| formula | space group | system | theory | remark | surface energy per unit area [J/m^2] |
|---|---|---|---|---|---|
| Ta2Ir2AlSb | I-42d | (110) surface, 4.3 Å film | hybrid DFT (HSE06) | doubtful: it includes the strain energy of another functional's geometry | 2.32 |
| YbPdZn | Pnma, no. 62 | (001) surface plane, 11.7 Å thick film | DFT (PBEsol) | - | 1.28 |
| AgCd2AlS4 | I-42m, no. 121 | (100) surface plane, 8.6 Å thick film | PET-MAD-S 1.6 (machine-learned potential) | - | 0.71 |
| SrHN | Pnma | (001) surface, 11.1 Å film | SG4 | doubtful: it includes the strain energy of another functional's geometry | 0.39 |
| ordered Hf0.5Ti1.5Cu | P4mm, no. 99 | (110) surface plane, 6.3 Å thick film | HISS | doubtful: it includes the strain energy of another functional's geometry | 2.27 |
| K2SCl4Br2 | I4/m, no. 87 | (101) surface plane, 22.7 Å thick film | PBEsol+D3(BJ) | doubtful: it includes the strain energy of another functional's geometry | 0.24 |
| ZrInAl2 | I-4m2 | (100) surface, 6.0 Å film | DFT (r2SCAN) | - | 1.65 |
| Ni5Ga2Sb | I4/mmm, no. 139 | (100) surface plane, 3.7 Å thick film | r2SCAN+rVV10 | - | 1.71 |
| FeCo6Ga3 | P2_1/m, no. 11 | (010) surface plane, 4.0 Å thick film | vdW-DF-cx | doubtful: it includes the strain energy of another functional's geometry | 2.20 |
| V5Mn6Ge | Cmmm, no. 65 | (010) surface plane, 12.0 Å thick film | PET-OMat-S (machine-learned potential) | - | 3.02 |
| RhPd | P-3m1, no. 164 | (0001) surface plane, 8.9 Å thick film | r2SCAN+SOC | doubtful: it includes the strain energy of another functional's geometry | 1.35 |
| Mg2Zn3SSe4 | Cm, no. 8 | (010) surface plane, 6.0 Å thick film | PET-OMat-S (machine-learned potential) | - | 0.41 |
| PdNiP | P4/nmm, no. 129 | (100) surface plane, 14.3 Å thick film | hybrid DFT (HSE06) | doubtful: it includes the strain energy of another functional's geometry | 0.71 |
| PdCu8 | I4/mmm, no. 139 | (100) surface plane, 7.6 Å thick film | SevenNet-0 (machine-learned potential) | - | 1.55 |
| InBP2 | R3m | (11-20) surface, 5.4 Å film | DFT (r2SCAN) | - | 0.32 |
| ScWO4 | Cmmm, no. 65 | (010) surface plane, 13.9 Å thick film | PET-OMat-S (machine-learned potential) | - | 0.65 |